Calculated properties

A Mg-on-Te substitution (Mg_Te) in beta-gallium telluride (site fraction 1/16) was studied in r2SCAN+D3(BJ), where its lattice parameter a equals 4.057 Å, its unit-cell edge length c equals 16.56 Å, its ⟨d⟩ from the doped site to its 3 NNs equals 2.793 Å and its relative change in volume per atom equals -3.164 %. Se substituting for N in AgH4WNS4 in I-4 (1 in 4) was studied in HSE06+D3(BJ) (remark: doubtful: it includes the strain energy of another functional's geometry), where its energy of substitution equals 3.62 eV. Within WC, the (110) surface of Pb7S5Se2 in P-1 (8.2 Å film) is found to have an EA of 3.58 eV. Within r2SCAN meta-GGA, a W-on-Ti substitution (W_Ti) (next to 8 Al and 4 Ti) in monoclinic AgAl4Ti3 in P2/m (16.7% W substitution) is found to have a lattice parameter a of 4.917 Å, a b-axis length of 2.818 Å, a unit-cell edge length c of 9.381 Å, a ⟨d⟩ from the doped site to its 12 NNs of 2.807 Å and a relative change in volume per atom of -1.110 %.